Simulation summary

H$_{2}$O_ads on molybdenum (110) by detailed balance with unit sticking on r²SCAN+rVV10//rev-vdW-DF2 (remark: the same calculation in rev-vdW-DF2 missed its lab check on binding energies) -> desorption rate constant at 200 °C, log10(k/s⁻¹) 7.2, desorption rate constant at 300 °C, log10(k/s⁻¹) 8.5, desorption rate constant at 400 °C, log10(k/s⁻¹) 9.3
CHCCHCHCCH_ads on ruthenium (10$\bar{1}$1) by detailed balance with unit sticking on optB88-vdW//rev-vdW-DF2 (remark: the same calculation in rev-vdW-DF2 missed its lab check on binding energies) -> desorption rate constant at 200 °C, log10(k/s⁻¹) -47.5, desorption rate constant at 300 °C, log10(k/s⁻¹) -35.6, desorption rate constant at 400 °C, log10(k/s⁻¹) -27.4
C$_{2}$H$_{4}$ on Al/Ni-terminated NiAl(110) by detailed balance with unit sticking on optB88-vdW//rev-vdW-DF2 (remark: the same calculation in rev-vdW-DF2 missed its lab check on binding energies) -> desorption rate constant at 200 °C, log10(k/s⁻¹) 12.0, desorption rate constant at 300 °C, log10(k/s⁻¹) 12.6, desorption rate constant at 400 °C, log10(k/s⁻¹) 13.0
SiH3Br adsorbed on Si-terminated C49-TiSi2(021) (axes a < c < b) by detailed balance with unit sticking on optB88-vdW//rev-vdW-DF2 (remark: the same calculation in rev-vdW-DF2 missed its lab check on binding energies; some starts fell apart, so it may be short-lived) -> desorption rate constant at 200 °C, log10(k/s⁻¹) 13.0, desorption rate constant at 300 °C, log10(k/s⁻¹) 13.5, desorption rate constant at 400 °C, log10(k/s⁻¹) 13.8
CH$_{3}$C(CH$_{2}$)NC(CH$_{3}$)NCCH$_{2}$ adsorbed at the Ni-terminated (100) face of δ-Ni$_{2}$Si, with axes b < a < c by detailed balance with unit sticking on r²SCAN+rVV10//rev-vdW-DF2 (remark: the same calculation in rev-vdW-DF2 missed its lab check on binding energies) -> desorption rate constant at 200 °C, log10(k/s⁻¹) -20.8, desorption rate constant at 300 °C, log10(k/s⁻¹) -13.4, desorption rate constant at 400 °C, log10(k/s⁻¹) -8.3
CH$_{3}$C(CH$_{2}$)OH_ads on rhodium (211) by detailed balance with unit sticking on rev-vdW-DF2 (remark: this method missed its lab check on binding energies) -> desorption rate constant at 200 °C, log10(k/s⁻¹) -1.0, desorption rate constant at 300 °C, log10(k/s⁻¹) 2.2, desorption rate constant at 400 °C, log10(k/s⁻¹) 4.4
CH$_{3}$NH$_{2}$ surface species on NiSi(010) with Ni and Si in the outermost layer (axis lengths b < a < c) by detailed balance with unit sticking on RPBE//rev-vdW-DF2 (remark: the same calculation in rev-vdW-DF2 missed its lab check on binding energies) -> desorption rate constant at 200 °C, log10(k/s⁻¹) 9.9, desorption rate constant at 300 °C, log10(k/s⁻¹) 11.0, desorption rate constant at 400 °C, log10(k/s⁻¹) 11.8
Al(C$_{2}$H$_{5}$)Br$_{2}$ on Al/Sc-terminated Al$_{3}$Sc(111) by detailed balance with unit sticking on RPBE//rev-vdW-DF2 (remark: the same calculation in rev-vdW-DF2 missed its lab check on binding energies; some starts fell apart, so it may be short-lived) -> desorption rate constant at 200 °C, log10(k/s⁻¹) 8.4, desorption rate constant at 300 °C, log10(k/s⁻¹) 9.9, desorption rate constant at 400 °C, log10(k/s⁻¹) 11.0
CH$_{3}$C(CH$_{3}$)O_ads on tungsten (110) by detailed balance with unit sticking on r²SCAN+rVV10//rev-vdW-DF2 (remark: the same calculation in rev-vdW-DF2 missed its lab check on binding energies) -> desorption rate constant at 200 °C, log10(k/s⁻¹) -5.3, desorption rate constant at 300 °C, log10(k/s⁻¹) -1.2, desorption rate constant at 400 °C, log10(k/s⁻¹) 1.6
SiH2F2 adsorbed on Si-terminated hexagonal MoSi2(10-11) by detailed balance with unit sticking on optB88-vdW//rev-vdW-DF2 (remark: the same calculation in rev-vdW-DF2 missed its lab check on binding energies) -> desorption rate constant at 200 °C, log10(k/s⁻¹) 12.2, desorption rate constant at 300 °C, log10(k/s⁻¹) 12.6, desorption rate constant at 400 °C, log10(k/s⁻¹) 12.8
C6H6 adsorbed on Ir(211) by detailed balance with unit sticking on r²SCAN+rVV10//rev-vdW-DF2 (remark: the same calculation in rev-vdW-DF2 missed its lab check on binding energies) -> desorption rate constant at 200 °C, log10(k/s⁻¹) -15.4, desorption rate constant at 300 °C, log10(k/s⁻¹) -9.7, desorption rate constant at 400 °C, log10(k/s⁻¹) -5.7
cyclo[CH(SiCl3)CHCHCHCH] adsorbed on Sc/Si-terminated ScSi(010) (axes c < a < b) by detailed balance with unit sticking on rev-vdW-DF2 (remark: this method missed its lab check on binding energies; some starts fell apart, so it may be short-lived) -> desorption rate constant at 200 °C, log10(k/s⁻¹) -2.5, desorption rate constant at 300 °C, log10(k/s⁻¹) 1.0, desorption rate constant at 400 °C, log10(k/s⁻¹) 3.5
Co(CO)$_{3}$(NO) on Co/Si-terminated CoSi(100) by detailed balance with unit sticking on rev-vdW-DF2 (remark: this method missed its lab check on binding energies; a pose with a barely broken bond is lower; some starts fell apart, so it may be short-lived) -> desorption rate constant at 200 °C, log10(k/s⁻¹) -1.0, desorption rate constant at 300 °C, log10(k/s⁻¹) 2.5, desorption rate constant at 400 °C, log10(k/s⁻¹) 4.9
PH$_{3}$ adsorbate on Mo$_{3}$Si(110), Si-terminated by detailed balance with unit sticking on r²SCAN+rVV10//rev-vdW-DF2 (remark: the same calculation in rev-vdW-DF2 missed its lab check on binding energies) -> desorption rate constant at 200 °C, log10(k/s⁻¹) 2.1, desorption rate constant at 300 °C, log10(k/s⁻¹) 4.5, desorption rate constant at 400 °C, log10(k/s⁻¹) 6.2
CH$_{3}$CN_ads on nickel (111) by detailed balance with unit sticking on optB88-vdW//rev-vdW-DF2 (remark: the same calculation in rev-vdW-DF2 missed its lab check on binding energies) -> desorption rate constant at 200 °C, log10(k/s⁻¹) 1.7, desorption rate constant at 300 °C, log10(k/s⁻¹) 4.3, desorption rate constant at 400 °C, log10(k/s⁻¹) 6.1
HCHO adsorbed on Si-terminated HfSi(210) (axes b < c < a) by detailed balance with unit sticking on r²SCAN+rVV10//rev-vdW-DF2 (remark: the same calculation in rev-vdW-DF2 missed its lab check on binding energies) -> desorption rate constant at 200 °C, log10(k/s⁻¹) -4.3, desorption rate constant at 300 °C, log10(k/s⁻¹) -0.6, desorption rate constant at 400 °C, log10(k/s⁻¹) 2.0
SiH$_{2}$I$_{2}$ adsorbate on Ru/Si-terminated RuSi(110) in the CsCl structure by detailed balance with unit sticking on r²SCAN+rVV10//rev-vdW-DF2 (remark: the same calculation in rev-vdW-DF2 missed its lab check on binding energies) -> desorption rate constant at 200 °C, log10(k/s⁻¹) -4.9, desorption rate constant at 300 °C, log10(k/s⁻¹) -1.1, desorption rate constant at 400 °C, log10(k/s⁻¹) 1.6
SiCl$_{3}$I adsorbate on NbSi$_{2}$(10$\bar{1}$2), Si-terminated by detailed balance with unit sticking on rev-vdW-DF2 (remark: this method missed its lab check on binding energies) -> desorption rate constant at 200 °C, log10(k/s⁻¹) 11.2, desorption rate constant at 300 °C, log10(k/s⁻¹) 12.0, desorption rate constant at 400 °C, log10(k/s⁻¹) 12.6
HMe-amd adsorbed on Si-terminated NiSi2(111), HMe-amd: N,N'-dimethylacetamidine by detailed balance with unit sticking on rev-vdW-DF2 (remark: this method missed its lab check on binding energies) -> desorption rate constant at 200 °C, log10(k/s⁻¹) 3.6, desorption rate constant at 300 °C, log10(k/s⁻¹) 6.1, desorption rate constant at 400 °C, log10(k/s⁻¹) 7.8